DFT results

compound & space group & case & functional & surface energy γ̄ (mean of top and bottom surfaces) [J/m^2] & average tensile surface stress (τ11 + τ22)/2 [N/m] \\
\hline
MgCdS2 & P-4m2 & (001) surface, ending in half a plane of Cd over S and Cd and, on the other side, ending in half a plane of Cd over S and Mg & r2SCAN & 0.67 & -0.2 \\